Relaxed structures from a DFT study of these cases:
- a layer of atomic F on the Cu(100) surface; 10.2 F atoms/nm²
- subsurface interstitial F under the Cu(100) surface
- inward diffusion of F at the Cu(100) surface
- outward diffusion of F at the Cu(100) surface
- the transition state for diffusion of F into the Cu(100) surface

They can include metastable forms, forms that only their symmetry keeps from distorting, and reference structures, such as a clean host or a free molecule. Many lattices were held, and may come from another functional. Learned potentials proposed many of the starting structures, and made any amorphous part.

A slab (63 Cu and 6 F atoms), relaxed in rev-vdW-DF2 with the first 18 atoms held:
69
Lattice="7.6515 0 0 0 7.6515 0 0 0 24.3" pbc="T T F"
Cu 1.275 1.275 5.5
Cu 3.826 1.275 5.5
Cu 6.376 1.275 5.5
Cu 1.275 3.826 5.5
Cu 3.826 3.826 5.5
Cu 6.376 3.826 5.5
Cu 1.275 6.376 5.5
Cu 3.826 6.376 5.5
Cu 6.376 6.376 5.5
Cu 0 0 7.303
Cu 2.55 0 7.303
Cu 5.101 0 7.303
Cu 0 2.55 7.303
Cu 2.55 2.55 7.303
Cu 5.101 2.55 7.303
Cu 0 5.101 7.303
Cu 2.55 5.101 7.303
Cu 5.101 5.101 7.303
Cu 1.275 1.275 9.113
Cu 3.827 1.277 9.114
Cu 6.376 1.276 9.112
Cu 1.277 3.827 9.114
Cu 3.826 3.826 9.113
Cu 6.375 3.825 9.114
Cu 1.276 6.376 9.112
Cu 3.825 6.375 9.114
Cu 6.377 6.377 9.113
Cu 0 0 10.922
Cu 2.551 0.001 10.922
Cu 2.549 2.549 10.923
Cu 0.001 2.551 10.922
Cu 5.101 2.551 10.923
Cu 2.55 5.102 10.923
Cu 5.102 5.103 10.923
Cu 7.65 5.101 10.922
Cu 5.101 7.651 10.922
Cu 1.275 1.275 12.728
Cu 3.827 1.277 12.727
Cu 6.376 1.275 12.723
Cu 1.277 3.827 12.727
Cu 3.826 3.826 12.724
Cu 6.375 3.825 12.727
Cu 1.275 6.376 12.723
Cu 3.825 6.376 12.727
Cu 6.377 6.377 12.727
Cu 0 -0.001 14.537
Cu 2.555 0.006 14.53
Cu 2.545 2.545 14.53
Cu 5.102 2.55 14.537
Cu 0.005 2.554 14.53
Cu 2.55 5.103 14.537
Cu 5.107 5.108 14.529
Cu 7.647 5.096 14.53
Cu 5.097 7.647 14.531
Cu 6.377 1.275 16.276
Cu 3.828 3.829 16.271
Cu 1.276 6.376 16.276
Cu 1.266 1.265 16.363
Cu 3.838 1.29 16.366
Cu 1.288 3.837 16.366
Cu 6.366 3.813 16.364
Cu 3.814 6.367 16.364
Cu 6.387 6.386 16.365
F 5.248 0.15 17.56
F 7.51 2.403 17.559
F 2.705 2.708 17.56
F 4.956 4.957 17.557
F 0.147 5.25 17.56
F 2.402 7.511 17.559

A slab (63 Cu and 6 F atoms), relaxed in rev-vdW-DF2 with the first 18 atoms held:
69
Lattice="7.6515 0 0 0 7.6515 0 0 0 24.3" pbc="T T F"
Cu 1.275 1.275 5.5
Cu 3.826 1.275 5.5
Cu 6.376 1.275 5.5
Cu 1.275 3.826 5.5
Cu 3.826 3.826 5.5
Cu 6.376 3.826 5.5
Cu 1.275 6.376 5.5
Cu 3.826 6.376 5.5
Cu 6.376 6.376 5.5
Cu 0 0 7.303
Cu 2.55 0 7.303
Cu 5.101 0 7.303
Cu 0 2.55 7.303
Cu 2.55 2.55 7.303
Cu 5.101 2.55 7.303
Cu 0 5.101 7.303
Cu 2.55 5.101 7.303
Cu 5.101 5.101 7.303
Cu 1.276 1.276 9.113
Cu 3.826 1.275 9.112
Cu 6.376 1.274 9.113
Cu 1.275 3.826 9.112
Cu 3.825 3.825 9.113
Cu 6.377 3.827 9.113
Cu 1.275 6.375 9.113
Cu 3.827 6.377 9.113
Cu 6.376 6.376 9.112
Cu 0.002 0.001 10.922
Cu 5.102 -0.001 10.922
Cu 2.55 2.549 10.92
Cu 7.65 2.549 10.922
Cu 5.102 2.551 10.921
Cu 0 5.101 10.922
Cu 2.551 5.102 10.92
Cu 5.1 5.1 10.921
Cu 2.549 7.65 10.922
Cu 1.276 1.276 12.726
Cu 3.826 1.275 12.72
Cu 6.375 1.275 12.726
Cu 1.276 3.825 12.719
Cu 3.825 3.823 12.725
Cu 6.376 3.826 12.726
Cu 1.276 6.374 12.726
Cu 3.827 6.375 12.726
Cu 6.376 6.375 12.721
Cu 0.006 0.005 14.525
Cu 5.102 0 14.529
Cu 2.549 2.548 14.529
Cu 7.644 2.546 14.525
Cu 5.105 2.555 14.527
Cu 0.001 5.101 14.528
Cu 2.555 5.104 14.526
Cu 5.096 5.096 14.525
Cu 2.546 7.645 14.525
Cu 3.823 1.273 16.263
Cu 1.274 3.825 16.263
Cu 6.379 6.378 16.262
Cu 1.284 1.288 16.359
Cu 6.361 1.267 16.361
Cu 3.81 3.812 16.359
Cu 6.384 3.841 16.358
Cu 1.264 6.363 16.36
Cu 3.839 6.386 16.357
F 2.694 0.144 17.549
F 4.932 2.403 17.556
F 0.136 2.713 17.552
F 2.397 4.952 17.554
F 5.254 5.255 17.551
F 7.494 7.518 17.553

A slab (63 Cu and 6 F atoms), relaxed in rev-vdW-DF2 with the first 18 atoms held:
69
Lattice="7.6515 0 0 0 7.6515 0 0 0 24.3" pbc="T T F"
Cu 1.275 1.275 5.5
Cu 3.826 1.275 5.5
Cu 6.376 1.275 5.5
Cu 1.275 3.826 5.5
Cu 3.826 3.826 5.5
Cu 6.376 3.826 5.5
Cu 1.275 6.376 5.5
Cu 3.826 6.376 5.5
Cu 6.376 6.376 5.5
Cu 0 0 7.303
Cu 2.55 0 7.303
Cu 5.101 0 7.303
Cu 0 2.55 7.303
Cu 2.55 2.55 7.303
Cu 5.101 2.55 7.303
Cu 0 5.101 7.303
Cu 2.55 5.101 7.303
Cu 5.101 5.101 7.303
Cu 1.275 1.276 9.114
Cu 3.827 1.274 9.114
Cu 6.375 1.274 9.114
Cu 1.275 3.823 9.114
Cu 3.827 3.824 9.114
Cu 6.375 3.824 9.114
Cu 1.275 6.375 9.109
Cu 3.828 6.375 9.112
Cu 6.375 6.375 9.112
Cu 5.102 0.001 10.924
Cu 2.552 2.547 10.923
Cu 5.101 2.546 10.929
Cu 7.65 2.546 10.924
Cu 0 5.098 10.919
Cu 2.551 5.098 10.918
Cu 5.102 5.093 10.922
Cu 0 7.647 10.92
Cu 2.551 7.648 10.919
Cu 1.277 1.269 12.721
Cu 3.821 1.269 12.733
Cu 6.381 1.269 12.733
Cu 1.277 3.821 12.722
Cu 3.821 3.821 12.733
Cu 6.381 3.821 12.733
Cu 1.277 6.369 12.717
Cu 3.831 6.368 12.718
Cu 6.373 6.368 12.719
Cu 0.019 2.543 14.544
Cu 2.537 2.544 14.545
Cu 5.103 2.542 14.51
Cu 0.005 5.111 14.523
Cu 2.548 5.112 14.524
Cu 5.103 5.106 14.538
Cu 0.005 7.626 14.518
Cu 2.548 7.627 14.519
Cu 5.102 7.629 14.534
Cu 1.278 1.313 16.333
Cu 3.842 1.276 16.294
Cu 6.367 1.276 16.29
Cu 1.277 3.78 16.339
Cu 3.842 3.803 16.292
Cu 6.366 3.802 16.292
Cu 1.277 6.372 16.382
Cu 3.804 6.364 16.35
Cu 6.396 6.364 16.351
F 2.618 0.266 17.542
F 7.585 0.259 17.539
F 5.102 2.54 17.536
F 2.631 4.821 17.548
F 7.573 4.83 17.545
F 5.098 6.433 17.792

A slab (63 Cu and 6 F atoms), relaxed in rev-vdW-DF2 with the first 18 atoms held:
69
Lattice="7.6515 0 0 0 7.6515 0 0 0 24.3" pbc="T T F"
Cu 1.275 1.275 5.5
Cu 3.826 1.275 5.5
Cu 6.376 1.275 5.5
Cu 1.275 3.826 5.5
Cu 3.826 3.826 5.5
Cu 6.376 3.826 5.5
Cu 1.275 6.376 5.5
Cu 3.826 6.376 5.5
Cu 6.376 6.376 5.5
Cu 0 0 7.303
Cu 2.55 0 7.303
Cu 5.101 0 7.303
Cu 0 2.55 7.303
Cu 2.55 2.55 7.303
Cu 5.101 2.55 7.303
Cu 0 5.101 7.303
Cu 2.55 5.101 7.303
Cu 5.101 5.101 7.303
Cu 1.273 1.272 9.114
Cu 3.826 1.273 9.117
Cu 6.378 1.272 9.114
Cu 1.274 3.826 9.109
Cu 3.826 3.826 9.11
Cu 6.378 3.826 9.109
Cu 1.273 6.379 9.114
Cu 3.826 6.381 9.112
Cu 6.378 6.379 9.114
Cu -0.001 2.553 10.919
Cu 2.55 2.556 10.915
Cu 5.101 2.556 10.915
Cu 0 5.097 10.925
Cu 2.549 5.104 10.911
Cu 5.102 5.104 10.911
Cu 0 7.646 10.926
Cu 2.548 7.649 10.931
Cu 5.102 7.649 10.931
Cu 1.261 1.278 12.718
Cu 3.825 1.291 12.711
Cu 6.389 1.278 12.718
Cu 1.27 3.83 12.73
Cu 3.825 3.849 12.725
Cu 6.38 3.83 12.73
Cu 1.266 6.361 12.737
Cu 3.825 6.374 12.729
Cu 6.385 6.361 12.737
Cu 2.539 0.041 14.507
Cu 5.111 0.041 14.506
Cu 2.517 2.547 14.48
Cu 5.131 2.547 14.479
Cu 2.523 5.133 14.537
Cu 5.127 5.133 14.537
Cu 7.65 7.603 14.524
Cu 7.65 2.546 14.579
Cu 7.65 5.033 14.632
F 3.822 3.71 16.033
Cu 3.825 6.602 16.206
Cu 1.259 1.189 16.277
Cu 6.389 1.189 16.277
Cu 3.822 1.42 16.429
Cu 1.272 3.736 16.439
Cu 6.372 3.736 16.437
Cu 1.33 6.326 16.368
Cu 6.318 6.325 16.368
F 2.25 2.198 17.643
F 5.394 2.197 17.642
F 7.649 7.413 17.562
F 1.961 5.025 17.99
Cu 3.822 4.983 18.014
F 5.683 5.025 17.989

A slab (63 Cu and 6 F atoms), relaxed in rev-vdW-DF2 with the first 18 atoms held:
69
Lattice="7.6515 0 0 0 7.6515 0 0 0 24.3" pbc="T T F"
Cu 1.275 1.275 5.5
Cu 3.826 1.275 5.5
Cu 6.376 1.275 5.5
Cu 1.275 3.826 5.5
Cu 3.826 3.826 5.5
Cu 6.376 3.826 5.5
Cu 1.275 6.376 5.5
Cu 3.826 6.376 5.5
Cu 6.376 6.376 5.5
Cu 0 0 7.303
Cu 2.55 0 7.303
Cu 5.101 0 7.303
Cu 0 2.55 7.303
Cu 2.55 2.55 7.303
Cu 5.101 2.55 7.303
Cu 0 5.101 7.303
Cu 2.55 5.101 7.303
Cu 5.101 5.101 7.303
Cu 1.276 1.273 9.117
Cu 3.825 1.268 9.116
Cu 6.38 1.276 9.109
Cu 1.271 3.826 9.119
Cu 3.82 3.823 9.121
Cu 6.376 3.82 9.115
Cu 1.281 6.385 9.116
Cu 3.823 6.382 9.119
Cu 6.379 6.382 9.105
Cu 0.007 0.005 10.947
Cu 2.535 2.532 10.937
Cu 5.104 2.52 10.914
Cu 7.638 2.533 10.928
Cu 2.535 5.111 10.925
Cu 5.124 5.123 10.9
Cu 7.63 5.138 10.909
Cu 5.133 7.648 10.935
Cu 2.554 0.005 10.95
Cu 1.093 3.892 12.646
Cu 3.938 3.868 12.599
Cu 3.878 6.36 12.732
Cu 1.252 1.229 12.797
Cu 3.869 1.2 12.765
Cu 6.383 1.285 12.793
Cu 6.331 3.845 12.765
Cu 1.295 6.387 12.803
Cu 6.424 6.403 12.805
F 2.538 3.139 13.923
Cu 4.962 2.531 14.642
Cu 7.445 2.64 14.601
Cu 2.554 5.14 14.602
Cu 5.07 5.116 14.582
Cu 2.745 7.483 14.637
Cu 0.179 0.025 14.732
Cu 5.247 0.005 14.668
Cu 7.612 5.12 14.661
Cu 2.006 1.901 15.367
Cu 6.102 3.87 16.44
Cu 4.028 1.212 16.546
Cu 6.642 1.365 16.462
Cu 3.541 3.735 16.457
Cu 3.918 6.249 16.469
Cu 6.511 6.487 16.49
Cu 1.381 5.677 16.615
Cu 0.747 3.192 16.882
Cu 1.244 0.553 17.085
F 5.341 5.282 17.718
F 5.374 2.13 17.81
F 3.115 7.557 17.839
F 2.165 4.073 17.926
F 0.319 6.692 18.024

A slab (63 Cu and 6 F atoms), relaxed in rev-vdW-DF2 with the first 18 atoms held:
69
Lattice="7.6515 0 0 0 7.6515 0 0 0 24.3" pbc="T T F"
Cu 1.275 1.275 5.5
Cu 3.826 1.275 5.5
Cu 6.376 1.275 5.5
Cu 1.275 3.826 5.5
Cu 3.826 3.826 5.5
Cu 6.376 3.826 5.5
Cu 1.275 6.376 5.5
Cu 3.826 6.376 5.5
Cu 6.376 6.376 5.5
Cu 0 0 7.303
Cu 2.55 0 7.303
Cu 5.101 0 7.303
Cu 0 2.55 7.303
Cu 2.55 2.55 7.303
Cu 5.101 2.55 7.303
Cu 0 5.101 7.303
Cu 2.55 5.101 7.303
Cu 5.101 5.101 7.303
Cu 1.271 1.27 9.117
Cu 3.824 1.269 9.117
Cu 6.38 1.278 9.113
Cu 1.268 3.826 9.117
Cu 3.822 3.825 9.122
Cu 6.38 3.82 9.118
Cu 1.278 6.381 9.115
Cu 3.819 6.383 9.116
Cu 6.381 6.384 9.107
Cu 2.529 2.536 10.918
Cu 5.103 2.528 10.92
Cu 7.646 2.537 10.941
Cu 2.528 5.106 10.924
Cu 5.129 5.133 10.89
Cu 7.641 5.13 10.925
Cu -0.001 7.648 10.949
Cu 5.127 7.65 10.929
Cu 2.539 0.001 10.951
Cu 3.93 3.916 12.593
Cu 3.875 1.169 12.734
Cu 1.117 3.886 12.712
Cu 6.34 3.855 12.746
Cu 3.863 6.366 12.731
Cu 1.202 1.2 12.795
Cu 6.363 1.288 12.801
Cu 1.296 6.365 12.822
Cu 6.424 6.412 12.81
F 2.66 2.791 13.768
Cu 5.068 5.113 14.534
Cu 7.381 2.642 14.607
Cu 2.556 4.994 14.595
Cu 2.709 7.427 14.643
Cu 5.218 0.007 14.669
Cu 4.925 2.539 14.677
Cu 7.605 5.132 14.697
Cu 0.15 0.046 14.768
Cu 1.926 1.915 15.389
Cu 3.971 6.18 16.439
Cu 3.883 1.051 16.533
Cu 6.403 1.482 16.484
Cu 3.428 3.69 16.543
Cu 5.982 3.955 16.469
Cu 1.416 6.078 16.468
Cu 6.569 6.511 16.542
Cu 0.714 3.552 16.65
Cu 1.008 0.838 17.197
F 4.641 2.49 17.753
F 5.339 5.422 17.784
F 2.685 7.38 17.781
F 1.966 4.473 17.851
F 6.981 0.262 18.099

A slab (63 Cu and 6 F atoms), relaxed in rev-vdW-DF2 with the first 18 atoms held:
69
Lattice="7.6515 0 0 0 7.6515 0 0 0 24.3" pbc="T T F"
Cu 1.275 1.275 5.5
Cu 3.826 1.275 5.5
Cu 6.376 1.275 5.5
Cu 1.275 3.826 5.5
Cu 3.826 3.826 5.5
Cu 6.376 3.826 5.5
Cu 1.275 6.376 5.5
Cu 3.826 6.376 5.5
Cu 6.376 6.376 5.5
Cu 0 0 7.303
Cu 2.55 0 7.303
Cu 5.101 0 7.303
Cu 0 2.55 7.303
Cu 2.55 2.55 7.303
Cu 5.101 2.55 7.303
Cu 0 5.101 7.303
Cu 2.55 5.101 7.303
Cu 5.101 5.101 7.303
Cu 1.275 1.268 9.113
Cu 3.829 1.28 9.115
Cu 6.373 1.274 9.114
Cu 1.272 3.824 9.108
Cu 3.825 3.825 9.116
Cu 6.367 3.832 9.118
Cu 1.271 6.377 9.117
Cu 3.828 6.381 9.117
Cu 6.38 6.382 9.119
Cu 0.006 0.003 10.939
Cu 5.108 0.016 10.944
Cu 2.538 2.538 10.912
Cu 7.641 2.545 10.916
Cu 5.097 2.555 10.935
Cu 2.544 5.106 10.913
Cu 5.088 5.131 10.929
Cu 7.639 5.097 10.922
Cu 2.569 7.642 10.925
Cu 1.347 1.181 12.713
Cu 6.347 1.274 12.746
Cu 3.774 3.838 12.71
Cu 1.298 3.851 12.69
Cu 6.291 3.885 12.719
Cu 3.822 1.309 12.788
Cu 1.297 6.33 12.757
Cu 3.829 6.411 12.751
Cu 6.411 6.398 12.765
F 0.112 2.553 13.96
Cu 5.045 5.206 14.522
Cu 5.175 0.076 14.561
Cu 4.904 2.737 14.59
Cu 2.545 5.015 14.562
Cu 7.601 5.039 14.609
Cu 0.154 7.524 14.587
Cu 2.636 7.589 14.632
Cu 2.454 2.441 14.723
Cu 6.764 1.768 15.782
Cu 4.212 1.315 16.45
Cu 6.153 4.172 16.428
Cu 1.273 6.136 16.379
Cu 3.95 6.361 16.392
Cu 0.917 3.537 16.485
Cu 3.601 3.818 16.48
Cu 1.338 0.962 16.614
Cu 6.54 7.066 16.557
F 3.033 0.135 17.627
F 2.189 4.796 17.655
F 5.595 5.765 17.705
F 4.674 2.683 18.132
Cu 6.514 2.364 18.173
F 0.698 2.099 18.314

A slab (63 Cu and 6 F atoms), relaxed in rev-vdW-DF2 with the first 18 atoms held:
69
Lattice="7.6515 0 0 0 7.6515 0 0 0 24.3" pbc="T T F"
Cu 1.275 1.275 5.5
Cu 3.826 1.275 5.5
Cu 6.376 1.275 5.5
Cu 1.275 3.826 5.5
Cu 3.826 3.826 5.5
Cu 6.376 3.826 5.5
Cu 1.275 6.376 5.5
Cu 3.826 6.376 5.5
Cu 6.376 6.376 5.5
Cu 0 0 7.303
Cu 2.55 0 7.303
Cu 5.101 0 7.303
Cu 0 2.55 7.303
Cu 2.55 2.55 7.303
Cu 5.101 2.55 7.303
Cu 0 5.101 7.303
Cu 2.55 5.101 7.303
Cu 5.101 5.101 7.303
Cu 1.272 1.269 9.118
Cu 3.824 1.273 9.119
Cu 6.381 1.275 9.117
Cu 1.284 3.822 9.113
Cu 3.827 3.83 9.115
Cu 6.381 3.83 9.111
Cu 1.277 6.377 9.114
Cu 3.822 6.372 9.118
Cu 6.372 6.382 9.116
Cu 5.079 0.015 10.928
Cu 2.564 2.527 10.921
Cu 0.022 2.555 10.919
Cu 5.101 2.553 10.912
Cu 0.015 5.11 10.922
Cu 2.547 5.096 10.936
Cu 5.104 5.11 10.923
Cu 2.54 7.638 10.944
Cu 7.646 7.648 10.937
Cu 6.37 1.333 12.723
Cu 1.382 3.741 12.721
Cu 6.352 3.803 12.672
Cu 6.319 6.45 12.717
Cu 1.266 1.257 12.776
Cu 3.799 1.278 12.758
Cu 3.864 3.8 12.752
Cu 3.808 6.348 12.762
Cu 1.287 6.398 12.769
F 7.619 4.942 13.967
Cu 5.023 0.068 14.519
Cu 7.479 0.161 14.562
Cu 5.179 2.612 14.555
Cu 2.68 4.935 14.589
Cu 5.115 5.172 14.623
Cu 2.515 7.542 14.599
Cu 2.622 2.419 14.683
Cu 0.128 2.585 14.679
Cu 0.768 5.959 15.72
Cu 6.583 4.104 16.334
Cu 1.25 0.969 16.438
Cu 3.778 1.08 16.437
Cu 6.407 1.503 16.418
Cu 4.091 3.737 16.419
Cu 6.114 6.614 16.435
Cu 1.459 3.577 16.562
Cu 3.011 6.255 16.662
F 4.981 2.179 17.678
F 4.57 6.997 17.671
F 2.833 4.49 17.824
F 7.595 4.283 18.162
Cu 0.339 6.105 18.152
F 0.732 0.256 18.286

A slab (63 Cu and 6 F atoms), relaxed in rev-vdW-DF2 with the first 18 atoms held:
69
Lattice="7.6515 0 0 0 7.6515 0 0 0 24.3" pbc="T T F"
Cu 1.275 1.275 5.5
Cu 3.826 1.275 5.5
Cu 6.376 1.275 5.5
Cu 1.275 3.826 5.5
Cu 3.826 3.826 5.5
Cu 6.376 3.826 5.5
Cu 1.275 6.376 5.5
Cu 3.826 6.376 5.5
Cu 6.376 6.376 5.5
Cu 0 0 7.303
Cu 2.55 0 7.303
Cu 5.101 0 7.303
Cu 0 2.55 7.303
Cu 2.55 2.55 7.303
Cu 5.101 2.55 7.303
Cu 0 5.101 7.303
Cu 2.55 5.101 7.303
Cu 5.101 5.101 7.303
Cu 1.271 1.27 9.117
Cu 3.824 1.274 9.119
Cu 6.381 1.276 9.117
Cu 1.283 3.823 9.113
Cu 3.826 3.831 9.116
Cu 6.38 3.83 9.111
Cu 1.277 6.378 9.113
Cu 3.822 6.373 9.118
Cu 6.372 6.382 9.116
Cu 5.079 0.016 10.929
Cu 2.563 2.529 10.922
Cu 0.021 2.557 10.92
Cu 5.1 2.554 10.912
Cu 0.015 5.111 10.921
Cu 2.546 5.098 10.937
Cu 5.103 5.111 10.923
Cu 2.541 7.639 10.944
Cu 7.647 7.65 10.937
Cu 6.37 1.333 12.721
Cu 1.381 3.745 12.723
Cu 6.349 3.805 12.671
Cu 6.322 6.451 12.715
Cu 1.267 1.261 12.777
Cu 3.798 1.279 12.759
Cu 3.861 3.799 12.755
Cu 3.808 6.349 12.763
Cu 1.287 6.402 12.77
F 7.623 4.945 13.963
Cu 5.025 0.066 14.516
Cu 7.479 0.164 14.561
Cu 5.181 2.608 14.556
Cu 2.681 4.942 14.596
Cu 5.118 5.17 14.613
Cu 2.518 7.544 14.6
Cu 2.622 2.425 14.687
Cu 0.13 2.589 14.683
Cu 0.759 5.963 15.722
Cu 6.586 4.106 16.332
Cu 1.258 0.971 16.436
Cu 3.785 1.085 16.434
Cu 6.41 1.5 16.42
Cu 4.097 3.746 16.415
Cu 6.098 6.606 16.432
Cu 1.463 3.593 16.569
Cu 2.985 6.27 16.679
F 4.987 2.19 17.675
F 4.562 7.007 17.672
F 2.859 4.504 17.828
Cu 0.325 6.126 18.148
F 7.629 4.29 18.155
F 0.658 0.293 18.276

A slab (63 Cu and 6 F atoms), relaxed in rev-vdW-DF2 with the first 18 atoms held:
69
Lattice="7.6515 0 0 0 7.6515 0 0 0 24.3" pbc="T T F"
Cu 1.275 1.275 5.5
Cu 3.826 1.275 5.5
Cu 6.376 1.275 5.5
Cu 1.275 3.826 5.5
Cu 3.826 3.826 5.5
Cu 6.376 3.826 5.5
Cu 1.275 6.376 5.5
Cu 3.826 6.376 5.5
Cu 6.376 6.376 5.5
Cu 0 0 7.303
Cu 2.55 0 7.303
Cu 5.101 0 7.303
Cu 0 2.55 7.303
Cu 2.55 2.55 7.303
Cu 5.101 2.55 7.303
Cu 0 5.101 7.303
Cu 2.55 5.101 7.303
Cu 5.101 5.101 7.303
Cu 1.275 1.274 9.115
Cu 3.825 1.274 9.112
Cu 6.375 1.274 9.114
Cu 1.275 3.825 9.115
Cu 3.826 3.828 9.113
Cu 6.374 3.826 9.115
Cu 1.276 6.377 9.113
Cu 3.827 6.378 9.113
Cu 6.374 6.376 9.113
Cu 2.546 0.001 10.926
Cu 5.104 0.004 10.925
Cu 7.649 2.549 10.923
Cu 2.547 2.552 10.92
Cu 5.098 2.552 10.923
Cu 0 5.099 10.921
Cu 2.548 5.101 10.923
Cu 5.101 5.099 10.926
Cu 0 7.649 10.925
Cu 1.268 1.279 12.732
Cu 3.815 1.285 12.726
Cu 6.379 1.282 12.73
Cu 1.268 3.82 12.733
Cu 3.813 3.83 12.733
Cu 6.375 3.822 12.732
Cu 1.278 6.366 12.733
Cu 3.828 6.379 12.714
Cu 6.383 6.369 12.727
Cu 5.11 0.015 14.488
Cu 5.074 2.565 14.523
Cu 0.003 5.087 14.548
Cu 2.563 5.116 14.539
Cu 5.096 5.113 14.519
Cu 0.011 7.63 14.524
Cu 2.557 7.648 14.515
Cu 7.625 2.527 14.574
Cu 2.532 2.554 14.551
Cu 3.782 1.348 16.293
Cu 1.196 3.746 16.306
Cu 6.444 6.341 16.292
Cu 3.84 6.397 16.328
Cu 1.235 1.28 16.361
Cu 6.404 1.314 16.363
Cu 6.385 3.791 16.357
Cu 3.759 3.886 16.383
Cu 1.33 6.303 16.381
F 5.126 0.012 17.36
F 2.56 0.219 17.521
F 4.925 2.584 17.532
F 5.351 5.094 17.529
F 0.048 7.491 17.531
F 2.222 4.748 17.66

A slab (63 Cu and 6 F atoms), relaxed in rev-vdW-DF2 with the first 18 atoms held:
69
Lattice="7.6515 0 0 0 7.6515 0 0 0 24.3" pbc="T T F"
Cu 1.275 1.275 5.5
Cu 3.826 1.275 5.5
Cu 6.376 1.275 5.5
Cu 1.275 3.826 5.5
Cu 3.826 3.826 5.5
Cu 6.376 3.826 5.5
Cu 1.275 6.376 5.5
Cu 3.826 6.376 5.5
Cu 6.376 6.376 5.5
Cu 0 0 7.303
Cu 2.55 0 7.303
Cu 5.101 0 7.303
Cu 0 2.55 7.303
Cu 2.55 2.55 7.303
Cu 5.101 2.55 7.303
Cu 0 5.101 7.303
Cu 2.55 5.101 7.303
Cu 5.101 5.101 7.303
Cu 1.276 1.273 9.116
Cu 3.826 1.273 9.111
Cu 6.376 1.276 9.112
Cu 1.274 3.824 9.115
Cu 3.825 3.828 9.113
Cu 6.373 3.827 9.116
Cu 1.277 6.376 9.112
Cu 3.827 6.377 9.112
Cu 6.374 6.377 9.111
Cu 5.107 0.007 10.921
Cu 2.548 2.547 10.92
Cu 7.648 2.548 10.922
Cu 5.096 2.554 10.921
Cu 2.545 5.098 10.92
Cu 5.098 5.103 10.926
Cu 7.648 5.101 10.92
Cu 0.003 7.647 10.922
Cu 2.552 7.649 10.928
Cu 1.285 1.262 12.726
Cu 3.827 1.285 12.737
Cu 6.384 1.285 12.721
Cu 1.259 3.81 12.725
Cu 3.801 3.827 12.732
Cu 6.36 3.839 12.725
Cu 1.276 6.355 12.733
Cu 3.833 6.382 12.71
Cu 6.384 6.378 12.737
Cu 5.141 0.043 14.505
Cu 7.63 2.534 14.51
Cu 5.072 2.607 14.523
Cu 2.53 5.083 14.506
Cu 5.064 5.152 14.532
Cu 0.053 7.626 14.522
Cu 2.602 7.616 14.533
Cu 2.518 2.509 14.574
Cu 7.608 5.073 14.575
Cu 3.893 1.372 16.322
Cu 6.55 1.456 16.325
Cu 1.042 3.595 16.349
Cu 6.474 6.451 16.32
Cu 1.33 1.14 16.407
Cu 3.61 3.923 16.358
Cu 6.239 3.885 16.408
Cu 1.373 6.167 16.359
Cu 3.875 6.421 16.364
F 5.413 0.312 17.409
F 2.804 0.133 17.546
F 5.252 5.353 17.549
F 4.77 2.828 17.569
F 0.279 7.334 17.568
F 2.048 4.602 17.687

A slab (63 Cu and 6 F atoms), relaxed in rev-vdW-DF2 with the first 18 atoms held:
69
Lattice="7.6515 0 0 0 7.6515 0 0 0 24.3" pbc="T T F"
Cu 1.275 1.275 5.5
Cu 3.826 1.275 5.5
Cu 6.376 1.275 5.5
Cu 1.275 3.826 5.5
Cu 3.826 3.826 5.5
Cu 6.376 3.826 5.5
Cu 1.275 6.376 5.5
Cu 3.826 6.376 5.5
Cu 6.376 6.376 5.5
Cu 0 0 7.303
Cu 2.55 0 7.303
Cu 5.101 0 7.303
Cu 0 2.55 7.303
Cu 2.55 2.55 7.303
Cu 5.101 2.55 7.303
Cu 0 5.101 7.303
Cu 2.55 5.101 7.303
Cu 5.101 5.101 7.303
Cu 1.269 1.281 9.118
Cu 3.832 1.284 9.106
Cu 6.375 1.281 9.11
Cu 1.274 3.82 9.119
Cu 3.831 3.831 9.116
Cu 6.369 3.824 9.117
Cu 1.272 6.373 9.123
Cu 3.832 6.372 9.117
Cu 6.367 6.374 9.116
Cu 2.578 0.034 10.888
Cu 5.096 0.031 10.93
Cu 7.617 0.007 10.915
Cu 2.579 2.543 10.924
Cu 7.631 2.546 10.937
Cu 5.097 2.555 10.95
Cu 2.551 5.082 10.924
Cu 7.628 5.081 10.928
Cu 5.099 5.096 10.953
Cu 1.342 6.493 12.578
Cu 1.293 1.244 12.745
Cu 1.326 3.663 12.697
Cu 3.805 6.42 12.724
Cu 6.276 6.419 12.745
Cu 3.858 1.328 12.807
Cu 6.383 1.27 12.8
Cu 6.303 3.772 12.804
Cu 3.809 3.851 12.82
F 0.368 5.186 13.836
Cu 2.555 7.633 14.518
Cu 0.083 2.27 14.622
Cu 2.46 5.119 14.611
Cu 4.878 5.266 14.626
Cu 5.101 0.125 14.666
Cu 2.582 2.519 14.696
Cu 7.624 7.468 14.672
Cu 5.145 2.703 14.77
Cu 7.001 4.473 15.376
Cu 1.402 0.905 16.443
Cu 3.61 6.535 16.426
Cu 6.574 1.276 16.502
Cu 3.954 1.475 16.545
Cu 3.522 3.975 16.482
Cu 6.13 6.418 16.525
Cu 1.113 6.005 16.569
Cu 0.999 3.286 16.655
Cu 5.953 3.543 17.192
F 2.84 0.239 17.775
F 4.809 5.212 17.77
F 7.523 7.233 17.758
F 1.89 4.553 17.861
F 5.326 1.897 18.108
